{"compound": "Ta2Si", "space_group": "Pnma", "system": "(100) surface, 10.1 Å film", "method": "DFT-LDA", "average DOS within approximately ±0.2 eV of the Fermi level [states/eV per atom]": 0.705}
{"compound": "Cu3Sn", "space_group": "P63/mmc", "system": "(10-10) surface, 9.5 Å film", "method": "HSE06 hybrid DFT", "remark": "doubtful", "average DOS within approximately ±0.2 eV of the Fermi level [states/eV per atom]": 0.303}
{"compound": "hexagonal Y₃NiSn₅", "space_group": "P6̄2m", "system": "(101̄0)-oriented surface, t_film = 19.9 Å", "method": "SG4", "average DOS within approximately ±0.2 eV of the Fermi level [states/eV per atom]": 0.555}
{"compound": "VMo2B2", "space_group": "P4/mbm", "system": "(101) surface, 5.5 Å film", "method": "HSE06 hybrid DFT", "average DOS within approximately ±0.2 eV of the Fermi level [states/eV per atom]": 0.318}